First-principles data

Calculations on the hydrogen interstitial in N₂S₃O₂ (C2/c) with r2SCAN+rVV10, against HSE06's band edges yield a depth of the deepest CTL from the closest band edge of 0.54 eV, a defect donor level below the conduction band edge of 1.60 eV, an acceptor level above the VBM of 2.05 eV and a H⁺ interstitial formation energy at the valence band edge of 0.27 eV.
Calculations on Sb on Te's site in HgCd4Te5 (R3m) with r2SCAN+rVV10, against HSE06's band edges yield a depth of the deepest CTL from the closest band edge of 0.41 eV, an acceptor level above the VBM of 0.41 eV, a defect capture barrier E_b (classical) of 0.53 eV and an acceptor-related photoluminescence band maximum ħω_max of 0.50 eV.
Calculations on the hydrogen interstitial in CaAg₂SiSe₄ (I222) with a hydrogen-like model (on r2SCAN+rVV10's band mass) (remark: a hydrogen-like estimate) yield a depth of the deepest CTL from the closest band edge of 0.02 eV and an acceptor level above the VBM of 0.02 eV.
With r2SCAN+rVV10, against HSE06's band edges, we obtain for a phosphorus-on-sulfur substitution in Mg₁₈GeSe₆S₁₃ (R3) a depth of the deepest CTL from the closest band edge of 0.53 eV and an acceptor transition level of the dopant relative to the valence-band maximum of 0.53 eV.
Calculations on the hydrogen interstitial in BaAgTeF (P4/mmm) with r2SCAN+rVV10, against HSE06's band edges yield a depth of the deepest CTL from the closest band edge of 0.60 eV, a defect donor level below the conduction band edge of 1.03 eV and an acceptor level above the VBM of 0.60 eV.
With r2SCAN+rVV10, against HSE06's band edges, we obtain for interstitial H in C4N5S3 (P21/c) a depth of the deepest CTL from the closest band edge of 0.13 eV, a defect donor level below the conduction band edge of 0.13 eV and a H⁺ interstitial formation energy at the valence band edge of -0.06 eV.
With r2SCAN+rVV10, against HSE06's band edges, we obtain for the hydrogen interstitial in Ba₃ScBi₃ (Cmce) a depth of the deepest CTL from the closest band edge of 0.34 eV, a defect donor level below the conduction band edge of 0.90 eV, an acceptor level above the VBM of 0.34 eV and a H⁺ interstitial formation energy at the valence band edge of 0.87 eV.
With a hydrogen-like model (on r2SCAN's band mass), we obtain for an indium-on-germanium substitution in ordered Sn₀.₁₂₅Ge₀.₈₇₅ (P-43m) (remark: a hydrogen-like estimate) a depth of the deepest CTL from the closest band edge of 0.03 eV and an E_A − E_V for In of 0.03 eV.
Calculations on the hydrogen interstitial in CuBS₂ (Pca2₁) with r2SCAN+rVV10, against HSE06's band edges yield a depth of the deepest CTL from the closest band edge of 1.04 eV, a defect donor level below the conduction band edge of 2.05 eV and an acceptor level above the VBM of 1.04 eV.
Calculations on a palladium-on-silver substitution in Ag₂CdSnSe₃S (Cm) with r2SCAN+rVV10, against HSE06's band edges yield a depth of the deepest CTL from the closest band edge of 0.30 eV, a defect donor level below the conduction band edge of 0.52 eV, a defect capture barrier E_b (classical) of 0.17 eV and an acceptor-related photoluminescence band maximum ħω_max of 0.34 eV.
With r2SCAN, against HSE06's band edges, we obtain for Na on Ca's site in Ca2CuO2Br (R-3m) a depth of the deepest CTL from the closest band edge of 1.16 eV and an acceptor transition level of the dopant relative to the valence-band maximum of 1.16 eV.
Calculations on a lithium-on-magnesium substitution in Mg₆Pd₅HfBr₃₆ (P321) with r2SCAN+rVV10, against HSE06's band edges yield a depth of the deepest CTL from the closest band edge of 0.96 eV and an acceptor level above the VBM of 0.96 eV.
With a hydrogen-like model (on r2SCAN+rVV10's band mass), we obtain for interstitial H in MgHg3Te4 (P-43m) (remark: a hydrogen-like estimate) a depth of the deepest CTL from the closest band edge of 0.00 eV and a defect donor level below the conduction band edge of 0.00 eV.
Calculations on the hydrogen interstitial in 2H-MoSe₂ with r2SCAN+rVV10, against HSE06's band edges yield a depth of the deepest CTL from the closest band edge of 0.49 eV, a defect donor level below the conduction band edge of 0.49 eV and a H⁺ interstitial formation energy at the valence band edge of 0.96 eV.
With r2SCAN, against HSE06's band edges, we obtain for a phosphorus-on-sulfur substitution in Cu₄TiS₄ (I-42m) a depth of the deepest CTL from the closest band edge of 0.96 eV, an acceptor level above the VBM of 0.96 eV, a defect capture barrier E_b (classical) of 0.95 eV and an acceptor-related photoluminescence band maximum ħω_max of 1.16 eV.
Calculations on an arsenic-on-selenium substitution in cristobalite-like GeSe₂ (I-42d) with r2SCAN+rVV10, against HSE06's band edges yield a depth of the deepest CTL from the closest band edge of 1.12 eV, a defect donor level below the conduction band edge of 2.03 eV and an acceptor transition level of the dopant relative to the valence-band maximum of 1.25 eV.
With r2SCAN+rVV10, against HSE06's band edges, we obtain for a nitrogen-on-selenium substitution in In₃AsSe₆ (P-1) a depth of the deepest CTL from the closest band edge of 0.28 eV and an E_A − E_V for N of 0.28 eV.
Calculations on a nitrogen-on-oxygen substitution in BaSiO₃ (P2₁2₁2₁) with r2SCAN, against HSE06's band edges yield a depth of the deepest CTL from the closest band edge of 2.35 eV, a peak emission energy E_em of the defect of 2.81 eV and a defect capture barrier E_b (classical) of 1.61 eV.
With r2SCAN, against HSE06's band edges, we obtain for Li on Mg's site in chalcopyrite MgSiAs2 (I-42d) a depth of the deepest CTL from the closest band edge of 0.04 eV and an acceptor level above the VBM of 0.04 eV.
Calculations on a phosphorus-on-sulfur substitution in As₄S₃ (Pnma) with r2SCAN+rVV10, against HSE06's band edges (remark: relaxed again to a volume 9% larger than its try's) yield a depth of the deepest CTL from the closest band edge of 1.35 eV, a defect donor level below the conduction band edge of 2.30 eV and an acceptor transition level of the dopant relative to the valence-band maximum of 1.36 eV.
With r2SCAN+rVV10, against HSE06's band edges, we obtain for a beryllium-on-aluminum substitution in AlIrI₂Br₄ (C2/c) a depth of the deepest CTL from the closest band edge of 0.75 eV and an acceptor level above the VBM of 0.75 eV.
Calculations on Be on Al's site in Cs3RbTlAl3S8 (P-1) with r2SCAN, against HSE06's band edges yield a depth of the deepest CTL from the closest band edge of 1.30 eV and an acceptor level above the VBM of 1.30 eV.
With a hydrogen-like model (on r2SCAN+rVV10's band mass), we obtain for the hydrogen interstitial in Hg₂CdTeSe₂ (Cmc2₁) (remark: a hydrogen-like estimate) a depth of the deepest CTL from the closest band edge of 0.00 eV and a defect donor level below the conduction band edge of 0.00 eV.
With r2SCAN, against HSE06's band edges, we obtain for the hydrogen interstitial in ordered Rb₀.₅K₀.₅CuTe (P2/m) a depth of the deepest CTL from the closest band edge of 0.08 eV and an acceptor level above the VBM of 0.08 eV.
With r2SCAN, against HSE06's band edges, we obtain for a lithium-on-magnesium substitution in MgGeP₂ (Pca2₁) a depth of the deepest CTL from the closest band edge of 0.22 eV, an acceptor level above the VBM of 0.22 eV, a defect capture barrier E_b (classical) of 4.00 eV and an acceptor-related photoluminescence band maximum ħω_max of 1.76 eV.
Calculations on the hydrogen interstitial in β-CuI (P-3m1) with r2SCAN+rVV10, against HSE06's band edges yield a depth of the deepest CTL from the closest band edge of 1.47 eV, a defect donor level below the conduction band edge of 2.42 eV, an acceptor level above the VBM of 1.48 eV and a H⁺ interstitial formation energy at the valence band edge of 1.16 eV.
With r2SCAN, against HSE06's band edges, we obtain for Sn on Sb's site in CsSbSe2 (C2/c) a depth of the deepest CTL from the closest band edge of 1.13 eV and an acceptor level above the VBM of 1.18 eV.
Calculations on a gallium-on-silicon substitution in Be₂Al₅Si₂As₉ (C222₁) with r2SCAN, against HSE06's band edges yield a depth of the deepest CTL from the closest band edge of 0.08 eV and an E_A − E_V for Ga of 0.08 eV.
With r2SCAN, against HSE06's band edges, we obtain for a selenium-on-bromine substitution in Sr₃SbBr₃ (Pmma) a depth of the deepest CTL from the closest band edge of 0.36 eV, an acceptor level above the VBM of 0.36 eV, a defect capture barrier E_b (classical) of 1.08 eV and an acceptor-related photoluminescence band maximum ħω_max of 1.26 eV.
Calculations on Sn on Sb's site in Cs2Sb2TeS3 (P-1) with r2SCAN+rVV10, against HSE06's band edges yield a depth of the deepest CTL from the closest band edge of 0.91 eV and an acceptor level above the VBM of 0.91 eV.
With r2SCAN+rVV10, against HSE06's band edges, we obtain for a lithium-on-zinc substitution in Cd₂Zn₂PSe₂Br (Pc) a depth of the deepest CTL from the closest band edge of 0.80 eV and an acceptor level above the VBM of 0.80 eV.
Calculations on a germanium-on-arsenic substitution in MgBeSi₂As₄ (I-4) with r2SCAN, against HSE06's band edges yield a depth of the deepest CTL from the closest band edge of 0.82 eV, an acceptor level above the VBM of 0.97 eV, a defect capture barrier E_b (classical) of 0.27 eV and an acceptor-related photoluminescence band maximum ħω_max of 0.54 eV.